## Hf3Zr3FeBi2 [P31m], Na substituting for Zr, 1 in 9
r2SCAN+SOC results
near-Fermi-level density of states (DOS, window half-width ≈ 0.4 eV): 0.716 states/eV per atom

## orthorhombic NbRhNi2 [Pmmn, no. 59]
MACE-MPA-0 (machine-learned potential) results
formation enthalpy: -0.4 eV per atom